compound  space group  case  theory  remark  indium-115 isotropic HFC constant [MHz]  anisotropic ¹¹⁵In hyperfine interaction constant b (A∥ = a + 2b) [MHz]
bixbyite indium(III) oxide  Ia-3, #206  Mg replacing In adjacent to Si replacing In, charge +1, spin 1/2, on the In site with 6 O at a mean 2.18 Å and the In site with 6 O at a mean 2.19 Å, about C1 symmetry, nucleus: In with 6 O at 2.12 to 2.29 Å, 2.24 Å from the atom with the most spin  DD-PBE0 on HSE06 geometries  a lower, rearranged state exists; the isotropic part lacks core polarization  -63.2  -2.53